Simulation summary

When La2MgNbO6 (P21/c, No. 14) is calculated with r2SCAN, the Nv at 300 K is 3.1e+20 cm^-3 and the spacing between the uppermost valence band and the next one of like spin is 0.00 eV.

When AgCd2GaSe2S2 (Pm, No. 6) is calculated with r2SCAN+rVV10, the mean Bader basin volume V_Bader of Ag is 22.2 Å³, the mean Bader basin volume V_Bader of Cd is 21.4 Å³, the mean Bader basin volume V_Bader of Ga is 14.9 Å³, the mean Bader basin volume V_Bader of Se is 31.4 Å³ and the mean Bader basin volume V_Bader of S is 28.7 Å³.